DFT results

Br4 Fe1 Pd1 (space group I4̄)
functional: r2SCAN+U+rVV10
m_e* (DOS): 4.1 m0
N_c at 300 K: 2.1e+20 per cm³
spacing of the two lowest conduction bands in the spin channel of the CBM: 0.00 eV
hole effective mass m_p*: 4.3 m0
hole DOS effective mass: 6.5 m0
effective valence band density of states (300 K): 4.2e+20 per cm³